a-Si2N2O with 1.7 NH2/nm², 3.4 OH/nm² and 3.4 NH/nm², recoil ejection of NH from the surface, NH recoiling as a unit along the outward normal, bound to the surface by 2 N–Si bonds, its N initially 1.94 Å below the uppermost atom, 1.18 nm² supercell at 0 K / r2SCAN meta-GGA (remark: a learned potential made the glass) / pre-kick mean N-Si bond length to the surface: 1.71 angstrom / d(N-H) within the group, prior to the kick: 1.02 angstrom / net Bader charge on the group before the kick: -1.50 e / Bader effective charge of the struck nitrogen atom before momentum transfer: -1.98 e / mean partial charge from Bader analysis on the silicon attached to it before momentum transfer: 3.12 e